Formula & Space group & Functional & Mean distance from Mo to its 8 nearest neighbours [Å] & Mean distance from Pt to its 8 nearest neighbours [Å] \\
\hline
W2MoPtTe8 & Pm, #6 & r2SCAN+D3(BJ) & 2.801 & 2.817 \\